First-principles data

formula & space group & case & functional & remark & result \\
\hline
BSi$_{2}$As & No. 122 & (100) in-plane biaxial strain of +0.5% & DFT (LDA) & without LO-TO splitting & top optical phonon 747 cm-1 \\
Ga$_{6}$P$_{2}$As$_{3}$Sb & No. 115 & (001) in-plane biaxial strain of +1% & GFN1-xTB (tight binding) & - & volume 24.5 Å³/atom \\
BaNb$_{2}$O$_{6}$ & No. 12 & - & rev-vdW-DF2 & doubtful: it includes the strain energy of another functional's geometry & energy of formation -2.91 eV/atom \\
TiSi2-type TiGe$_{2}$ & - & (001) in-plane biaxial strain of -1% & DFT-HSE06 & - & density of states within about 0.2 eV of the Fermi level 0.279 states/eV per atom; energy relative to the unstrained cell 2.051 meV/atom; mean in-plane stress, positive in tension -2.204 GPa \\
V$_{3}$IrGeSi$_{3}$ & No. 146 & - & DFT-HSE06 & - & energy of formation -0.54 eV/atom \\
PbGe$_{8}$Si$_{3}$ & No. 156 & pressurized to 4 GPa & DFT-r2SCAN & - & change in volume -4.965 % \\
InAl$_{3}$N$_{2}$As$_{2}$ & No. 156 & - & PET-MAD-S 1.6 (machine-learned potential) & - & bulk modulus 98 GPa \\
Zn$_{2}$Si$_{2}$PAs$_{3}$ & No. 5 & - & DFT-r2SCAN & - & mean distance from Si to its 4 nearest neighbours 2.338 Å \\
Ti4InSnC2 & P-6m2 & - & DFT-PBEsol & - & volume 14.6 Å³/atom \\
Mg2HgZnTe4 & P3m1 & - & PBEsol+D3(BJ) & - & hole mass (harmonic mean over directions) 0.194 m_e \\
Sn$_{6}$Si$_{5}$Ge & No. 8 & - & DFT-r2SCAN & - & mean distance from Ge to its 4 nearest neighbours 2.522 Å; mean distance from Si to its 4 nearest neighbours 2.538 Å \\
SrCaNI & P-3m1 & -0.5% biaxial strain in the (0001) plane & r²SCAN+SOC & - & energy relative to the unstrained cell 0.482 meV/atom; mean in-plane stress, positive in tension -0.627 GPa \\